According to r²SCAN+rVV10, the band of the symmetric As-H stretch of AsH2 bonded to Ge (one mode per cell) at the reacting site after the step AsH3(g) → AsH2* + H* (at the two atoms of one dimer (bare Ge and bare Ge)) on Si(001)-(2×1) surface terminated with hydrogen except at the reaction site (simulation cell of 2.4 nm²) (remark: not checked against measurements; the product may have lower forms) has an integrated IR absorption intensity per cell, polarised along the surface normal of 0.0 km/mol.

At the r²SCAN+rVV10 level, the band of the bend of OH bonded to Hf and Si (one mode per cell) at the reacting site before the step O-HfCl3* + Me2NNH2 → O-HfCl2(NHNMe2)* + HCl (earlier: HfCl4 binds at O-H and loses Cl as HCl) on α-cristobalite SiO₂(101) surface with 4.9 single silanol groups per nm² (simulation cell of 1.6 nm²) (remark: not checked against measurements) shows an integrated IR absorption intensity per cell, polarised along the surface normal of 140 km/mol.